DFT-LDA run on Ga3InAs4 in P3m1 finished: energy of formation = -0.3 eV per atom